{"formula": "Ga2Cr4VTa", "sg": "I4/mmm", "xc": "r²SCAN", "remark": "doubtful", "DOS within ~0.2 eV of E_F [states/eV per atom]": 0.627, "spin polarization near E_F [%]": -36.11, "largest local magnetic moment (spin contribution) [μ_B]": 2.516}
{"formula": "TiZr", "sg": "P-3m1", "case": "superlattice period 4 + 4", "xc": "PBEsol+DMFT", "long-time d-shell moment in the paramagnet (maximum over sites) [μ_B]": 0.147, "largest equal-time local magnetic moment of any d shell [μ_B]": 1.671, "quasiparticle mass renormalisation": 1.107}